DFT results

Calculations on K$_{2}$(HTeO$_{3}$)$_{2}$·H$_{2}$O in P2$_{1}$ with r2SCAN, an upper bound yield a polar well depth of 32.4 meV per atom and a ferroelectric switching barrier of 39.6 meV per atom.

With r2SCAN+rVV10, an upper bound, we obtain for Al$_{4}$CrO$_{10}$H$_{5}$ in P2$_{1}$/m a polar well depth of 0.0 meV per atom and a ferroelectric switching barrier of 0.0 meV per atom.

Calculations on NbIBrCl3 in P21 with r2SCAN+rVV10, an upper bound yield a polar well depth of 67.9 meV per atom and a ferroelectric switching barrier of 67.9 meV per atom.

Calculations on β-PbO in Pbcm with r2SCAN+rVV10, an upper bound yield a polar well depth of 0.0 meV per atom and a ferroelectric switching barrier of 0.0 meV per atom.

Calculations on ZnCsCl$_{3}$ in Amm2 with r2SCAN+rVV10 yield a polar well depth of 29.8 meV per atom and a ferroelectric switching barrier of 37.3 meV per atom.

With r2SCAN, we obtain for CsPbF3 in R3c a polar well depth of 4.8 meV per atom and a ferroelectric switching barrier of 4.8 meV per atom.

Calculations on double perovskite NbDySr$_{2}$O$_{6}$ with r2SCAN, an upper bound yield a polar well depth of 0.0 meV per atom and a ferroelectric switching barrier of 0.0 meV per atom.

With r2SCAN+rVV10, an upper bound, we obtain for CaTlCl$_{3}$ in Pnma a polar well depth of 0.0 meV per atom and a ferroelectric switching barrier of 0.0 meV per atom.